PBEsol run on F diffusion along the (11-24)[1-100] symmetric tilt grain boundary in hcp Ru (remark: the same calculation in r2SCAN missed its lab check) finished: segregation energy relative to the most stable site in bulk Ru (negative = favourable) = -1.96 eV